DFT results

| formula | space group | functional | lowest optical phonon at the zone centre (negative if imaginary) [cm⁻¹] |
|---|---|---|---|
| SnZn3O4 | C2/m | DFT-LDA | -91.96 |